Calculated properties

With r2SCAN ΔSCF, we obtain for Li on Mg's site next to Ti on Mg's site in MgO (Fm-3m) (charge +1, atom: O with 1 Ti at 1.93 Å, 4 Mg at 2.10 to 2.26 Å and 1 Li at 2.25 Å, 1.9 Å from the defect) (remark: such values missed their lab check) an O 1s binding energy shift with respect to the pristine bulk of 0.82 eV, an initial-state O 1s binding-energy shift with respect to the pristine crystal of 1.38 eV and a core-hole screening component of the oxygen 1s XPS chemical shift vs. the defect-free crystal of -0.56 eV.

With PBEsol ΔSCF on HSE06 geometries, we obtain for an O atom (bonded to 1 Ga at 1.89 Å, 2 Zn at 2.05 to 2.06 Å and 1 In at 2.29 Å; 2.5 Å from the defect's centre; 5.7 Å into the amorphous InGaZnO4 from the other interface) at an O vacancy (charge 0; 6.4 Å into the amorphous InGaZnO4 from the interface) in a stack of amorphous Al2O3 on amorphous InGaZnO4 (remark: atoms' shifts narrowly missed their lab check; one small model of the interface) an O 1s chemical shift relative to the same atom in the absence of the defect of 0.30 eV, an O 1s initial-state shift referenced to the same atom without the defect of 0.56 eV and a final-state component of the O 1s CLS vs. the same atom in the defect-free cell of -0.26 eV.

With r2SCAN ΔSCF, we obtain for a La(Hf)-H(i) pair in HfSiO4 (#141) (charge 0, atom: O with 1 H at 1.00 Å, 1 Si at 1.70 Å, 1 Hf at 2.35 Å and 1 La at 2.58 Å, 1.0 Å from the defect) (remark: such values missed their lab check) an O 1s binding energy shift with respect to the pristine bulk of 2.32 eV, an initial-state O 1s binding-energy shift with respect to the pristine crystal of 1.82 eV and a core-hole screening component of the oxygen 1s XPS chemical shift vs. the defect-free crystal of 0.50 eV.

With r2SCAN ΔSCF, we obtain for an O atom (neighbours Zn at 1.83 Å (which has 3 O), Zn at 1.90 Å (4 O), Zn at 1.98 Å (4 O); 2.98 Å from the defect) at an O vacancy (charge +2; the missing O was bonded to 4 Zn; nearest metals Zn at 1.9 Å, Zn at 2.1 Å, Zn at 2.4 Å, Zn at 3.0 Å and Zn at 3.3 Å) in amorphous gallium zinc oxide with an atomic Ga:Zn ratio of 1:2 (remark: not checked against measurements; a learned potential made the glass; without the cell's charged background, about 0.2 eV higher per unit of positive charge) an O 1s core-level binding energy shift relative to the O average in the defect-free film of -0.75 eV.

With PBEsol ΔSCF on HSE06 geometries, we obtain for an O atom (bonded to 2 Si at 1.58 to 1.61 Å with an angle of 147°; 3.0 Å from the defect's centre; 2.6 Å into the amorphous Si2N2O from the interface) at a Si dangling bond (backed by two N and one O) with added F (charge 0; 3.2 Å into the amorphous Si2N2O from the interface) in a stack of Si2N2O on Si(001) (remark: atoms' shifts narrowly missed their lab check; one small model of the interface) an O 1s chemical shift relative to the same atom in the absence of the defect of -0.19 eV, an O 1s initial-state shift referenced to the same atom without the defect of -0.28 eV and a final-state component of the O 1s CLS vs. the same atom in the defect-free cell of 0.09 eV.

Calculations on an O atom (in ClMoO2; bonded to Mo, and to Ti of the surface) of the adsorbed product of the step O-H* + MoO2Cl2 → O-MoO2Cl* + HCl on hydroxylated (001) face of anatase-phase TiO2 bearing 4.7 terminal OH groups per square nanometer (areal coverage of 0.78 per square nanometer) with PBEsol ΔSCF on r2SCAN+rVV10 geometries (remark: not checked against measurements; the real surface's full reconstruction is left out; the product may have lower forms) yield an O 1s binding energy minus that of O bonded to Mo in gaseous MoO2Cl2 of -2.01 eV.

Calculations on an O atom (of a hydroxyl; neighbours In at 2.15 Å (which has 5 O), In at 2.34 Å (6 O), In at 2.37 Å (6 O); H at 0.975 Å; 0.98 Å from the defect) at interstitial H (charge -1; as a hydroxyl; nearest metals In at 2.5 Å, In at 2.5 Å, In at 2.8 Å, In at 3.0 Å and In at 3.3 Å) in amorphous indium gallium oxide with an atomic In:Ga ratio of 3:1 with r2SCAN ΔSCF (remark: a learned potential made the glass; it may ionize in a larger cell; metals trap two of the electrons, and in HSE06 such forms are almost never as stable as charge +1; includes a lasting rearrangement of the glass; without the cell's charged background, about 0.2 eV higher per unit of positive charge) yield an O 1s core-level binding energy shift relative to the O average in the defect-free film of 1.56 eV.

Calculations on an O atom (bonded to 3 Al at 1.78 to 1.85 Å; 5.7 Å from the defect's centre; 2.4 Å into the amorphous Al2O3 from the interface) at interstitial O (charge -2; 0.3 Å into the amorphous Al2O3 from the interface) in a stack of amorphous Al2O3 film on amorphous InGaZn4O7 with r2SCAN ΔSCF on HSE06 geometries (remark: atoms' shifts narrowly missed their lab check; one small model of the interface; includes a wider rearrangement of the stack; atoms move off their sites) yield an O 1s chemical shift from the average binding energy in the bulk-like region of the amorphous Al2O3 in the absence of the defect of -0.71 eV.

With LAK ΔSCF on r2SCAN geometries, we obtain for an O atom (neighbours Ga at 1.92 Å (which has 4 O), Ga at 2.00 Å (4 O), Ga at 2.01 Å (5 O), Ga at 2.34 Å (5 O); 2.07 Å from the defect) at an O vacancy (charge +2; the missing O was bonded to 3 Ga; nearest metals Ga at 1.7 Å, Ga at 2.1 Å, Ga at 2.8 Å, Ga at 3.1 Å and Ga at 3.6 Å) in Ga2O3 in the amorphous phase (remark: not checked against measurements; a learned potential made the glass; includes a lasting rearrangement of the glass; without the cell's charged background, about 0.2 eV higher per unit of positive charge) an O 1s core-level binding energy shift relative to the O average in the defect-free film of 0.95 eV.

With r2SCAN ΔSCF on r2SCAN+rVV10 geometries, we obtain for an O atom (in C5H7O2, which has no bond to the surface; bonded to C; accepting 3 H bonds from N; one of 2 alike) of reacted acetylacetone (enol) (split into C5H7O2 (with no bond to the surface) and H (on N)) on (10-10) surface of AlN with one NH2 group bound to each outermost aluminum atom and one hydrogen atom to each outermost nitrogen atom (areal coverage of 1.08 per square nanometer) (remark: not checked against measurements; other products may be lower) an O 1s binding energy minus that of O bonded to C in gaseous acetylacetone of -2.29 eV, an initial-state part of the O 1s shift (relative to O bonded to C in gaseous Hacac) of -0.93 eV and a final-state effect on the O 1s binding-energy shift with respect to O bonded to C in gaseous acetylacetone of -1.36 eV.

Calculations on an O atom (bonded to 2 Al at 1.83 to 1.98 Å and 2 Hf at 2.12 to 2.25 Å; at the interface) in a stack of (100)-oriented orthorhombic HfO2 on amorphous Al2O3 with r2SCAN ΔSCF on HSE06 geometries (remark: atoms' shifts narrowly missed their lab check; one small model of the interface) yield a core-level O 1s binding-energy shift (relative to the mean line inside the atom's own layer) of 0.91 eV.

With PBEsol ΔSCF on HSE06 geometries, we obtain for an O atom (bonded to 2 Si at 1.63 to 1.65 Å with an angle of 124°; 3.1 Å from the defect's centre; 0.3 Å into the amorphous SiO2 from the interface) at interstitial H (charge -1; 1.2 Å into the amorphous SiO2 from the interface) in a stack of SiO2 on 4H-SiC(1-100) (remark: atoms' shifts narrowly missed their lab check; one small model of the interface; its carriers may lie in a trap of the stack's own; atoms move off their sites; the H stays a proton, with its electrons on the stack's own atoms) an O 1s chemical shift from the average binding energy in the bulk-like region of the amorphous SiO2 in the absence of the defect of -1.00 eV, an initial-state (IS) core-level shift ΔEIS of O 1s, with the mean binding energy inside the defect-free amorphous SiO2 taken as zero of -0.28 eV and a final-state contribution to the O 1s core-level shift relative to the mean line inside defect-free amorphous SiO2 of -0.72 eV.

With LAK ΔSCF on r2SCAN geometries, we obtain for an O atom (neighbours Ga at 1.83 Å (which has 3 O), Ga at 1.90 Å (4 O), In at 2.15 Å (5 O); 3.0 Å from the defect) at an O vacancy holding one H (charge +1; as H on metal; the missing O was bonded to 3 Ga; nearest metals Ga at 1.9 Å, Ga at 2.2 Å, Ga at 2.5 Å, Ga at 3.4 Å and Ga at 3.4 Å) in amorphous indium gallium oxide with an atomic In:Ga ratio of 1:5 (remark: not checked against measurements; a learned potential made the glass; includes a lasting rearrangement of the glass; without the cell's charged background, about 0.2 eV higher per unit of positive charge) an O 1s core-level binding energy shift relative to the O average in the defect-free film of -0.23 eV.

With PBEsol ΔSCF on r2SCAN+rVV10 geometries, we obtain for an O atom (in HO2; bonded to H and O, and to In of the surface) of reacted H2O2 (split into HO2 (on In) and H (on O)) on bare bixbyite In2O3(111) (coverage 0.56 per nm²) (remark: not checked against measurements; other products may be lower; less sure, as electrons probably drifted into a level that the hole pulls down) a ΔEB(O 1s) relative to gas-phase H2O2 (O bonded to H and O) of -1.78 eV.

Calculations on an O atom (bonded to 3 Hf at 1.98 to 2.20 Å; 2.4 Å from the defect's centre; 2.6 Å into the amorphous HfO2 from the interface) at an O dangling bond (backed by three Hf) (charge -1; 1.6 Å into the amorphous HfO2 from the interface) in a stack of amorphous HfO2 on single-layer WS2 with r2SCAN ΔSCF on HSE06+D3(BJ) geometries (remark: atoms' shifts narrowly missed their lab check; one small model of the interface) yield an O 1s chemical shift from the average binding energy in the bulk-like region of the amorphous HfO2 in the absence of the defect of -0.64 eV.

With LAK ΔSCF on r2SCAN geometries, we obtain for an O atom (neighbours Zn at 1.90 Å (which has 3 O), Zn at 2.01 Å (4 O), Zn at 2.02 Å (4 O), Zn at 2.04 Å (4 O); 2.41 Å from the defect) at an O vacancy (charge +2; the missing O was bonded to 4 Zn; nearest metals Zn at 1.9 Å, Zn at 2.1 Å, Zn at 2.4 Å, Zn at 2.9 Å and Zn at 2.9 Å) in amorphous indium zinc oxide with an atomic In:Zn ratio of 1:3 (remark: not checked against measurements; a learned potential made the glass; without the cell's charged background, about 0.2 eV higher per unit of positive charge) an O 1s core-level binding energy shift relative to the O average in the defect-free film of 0.35 eV.

Calculations on an O atom (bonded to 1 H at 0.99 Å, 1 Zn at 2.13 Å, 1 Hf at 2.20 Å and 1 In at 2.37 Å; bonded to the added H; 0.6 Å into the amorphous In3GaZn2O8 from the interface) at an O vacancy with added H (charge +3; 1.1 Å into the amorphous In3GaZn2O8 from the interface) in a stack of amorphous HfO2 film on amorphous In3GaZn2O8 with r2SCAN ΔSCF on HSE06 geometries (remark: atoms' shifts narrowly missed their lab check; one small model of the interface; includes a wider rearrangement of the stack; atoms move off their sites; the passivant doesn't stay bonded at the defect) yield an O 1s chemical shift from the average binding energy in the bulk-like region of the amorphous In3GaZn2O8 in the absence of the defect of 1.95 eV.

With LAK ΔSCF on r2SCAN geometries, we obtain for an O atom (neighbours Ga at 1.85 Å (which has 4 O), Zn at 2.04 Å (3 O), In at 2.18 Å (5 O), Zn at 2.43 Å (5 O); 3.59 Å from the defect) at an O vacancy with one H 3.5 Å away (charge -1; as H on metal; the missing O was bonded to 2 In and 1 Zn; the metals nearest to the vacant site are In at 1.6 Å, Zn at 1.7 Å, Zn at 1.8 Å, In at 3.6 Å and Zn at 4.0 Å) in amorphous 2:1:2 indium-gallium-zinc oxide (remark: not checked against measurements; a learned potential made the glass; metals trap two of the electrons, and in HSE06 such forms are almost never as stable as charge +1; without the cell's charged background, about 0.2 eV higher per unit of positive charge) an O 1s core-level binding energy shift relative to the O average in the defect-free film of -0.04 eV.

With HSE06 ΔSCF on r2SCAN geometries, we obtain for an O atom (neighbours Zn at 1.96 Å (which has 4 O), In at 2.03 Å (4 O), In at 2.07 Å (5 O)) in amorphous In-Ga-Zn oxide (In:Ga:Zn = 1:1:2) (defect-free, quenched sample 8) (remark: not checked against measurements; a learned potential made the glass) an O 1s core-level binding energy shift relative to the O average in the defect-free film of -0.29 eV.

Calculations on an O atom (in C4H14N2OZr; bonded to H and Zr; accepting an H bond from O, donating an H bond to O) of the adsorbed product of the step O-Zr(NMe2)3* + H2O → O-Zr(NMe2)2(OH)* + HNMe2 (earlier: Zr(NMe2)4 binds at O-H and loses NMe2 as HNMe2) on amorphous Ta2O5 with 4.7 OH per nm² (coverage 0.79 per nm²) with r2SCAN ΔSCF on r2SCAN+rVV10 geometries (remark: not checked against measurements; one small patch, and a learned potential made the glass; the surface is metastable, as it has a lower form; one NMe2 had taken a further hydrogen beforehand, which the equation doesn't show; the product may have lower forms) yield an O 1s BE shift from O with 2 bonded H neighbors in H2O vapor of -3.88 eV, an initial-state component of the O 1s binding energy shift with respect to O coordinated by 2 H atoms in gaseous H2O of -0.33 eV and a final-state contribution to the O 1s core-level shift relative to O bonded to 2 H in gas-phase H2O of -3.55 eV.

With r2SCAN ΔSCF, we obtain for an O atom (neighbours Zn at 1.82 Å (which has 3 O), Zn at 1.98 Å (4 O), Zn at 2.03 Å (4 O), Zn at 2.03 Å (4 O); 3.03 Å from the defect) at an O vacancy (charge +2; the missing O was bonded to 5 Zn; nearest metals Zn at 2.3 Å, Zn at 2.3 Å, Zn at 2.4 Å, Zn at 2.6 Å and Zn at 2.7 Å) in amorphous gallium zinc oxide with an atomic Ga:Zn ratio of 1:5 (remark: not checked against measurements; a learned potential made the glass; includes a lasting rearrangement of the glass; without the cell's charged background, about 0.2 eV higher per unit of positive charge) an O 1s core-level binding energy shift relative to the O average in the defect-free film of 0.73 eV.

Calculations on an O atom (bonded to 3 Al at 1.74 to 1.83 Å; 3.4 Å from the defect's centre; 1.4 Å into the amorphous Al2O3 from the interface at the N face (000-1) of GaN) at an N dangling bond (backed by three Ga) with O in place of the N (charge 0; 1.2 Å into the GaN from the interface at the N face (000-1) of GaN) in a stack of Al2O3 on GaN(0001) with r2SCAN ΔSCF on HSE06 geometries (remark: atoms' shifts narrowly missed their lab check; one small model of the interface; the glass has partly ordered) yield an O 1s chemical shift relative to the same atom in the absence of the defect of -0.07 eV.

With r2SCAN ΔSCF on r2SCAN+rVV10 geometries, we obtain for an O atom (in HO2; bonded to O, and to Sn of the surface; accepting an H bond from O) of the adsorbed product of the step OH* + H2O2 → OOH* + H2O on hydroxylated rutile SnO2(110), with 4.7 terminal OH and 4.7 bridging OH per nm² (coverage 0.78 per nm²) (remark: not checked against measurements; the product may have lower forms) a ΔEB(O 1s) relative to gas-phase H2O2 (O bonded to H and O) of -3.56 eV, an initial-state O 1s core-level shift vs. O bonded to H and O in gas-phase H2O2 of -0.63 eV and a ΔE_final O 1s vs. O bonded to H and O in H2O2 vapour of -2.93 eV.

With r2SCAN ΔSCF, we obtain for a Mg(Al)-V(Al) pair in rhombohedral LaAlO3 (#167) (charge -2, atom: O with 1 O at 1.49 Å and 3 La at 2.32 to 3.21 Å, 1.6 Å from the defect) (remark: such values missed their lab check) an O 1s binding energy shift with respect to the pristine bulk of 1.55 eV, an initial-state O 1s binding-energy shift with respect to the pristine crystal of 1.80 eV and a core-hole screening component of the oxygen 1s XPS chemical shift vs. the defect-free crystal of -0.25 eV.